Simulation summary

splitting of RhCl(PF₃)* into RhCl* and PF₃* on the (111) face of rhodium with preadsorbed nitrogen at 6.0 × 10¹⁴ cm⁻², surface cell area 1.01 nm² | harmonic transition-state theory on optB88-vdW//rev-vdW-DF2 (remark: the same calculation in rev-vdW-DF2 missed its lab check on clean surfaces' barriers; the layer rearranges into a lower form than its reference; the layer has a lower arrangement that the search missed) | log10 of the reverse reaction rate per site in s⁻¹ at unit coverages and 300 °C 1.3